compound, space group, method, S-wave velocity of the polycrystalline material [km/s], ΘD (elastic) [K]
Ag3Cu, "Pm-3m, #221", GGA-PBEsol, 2.038, 274.1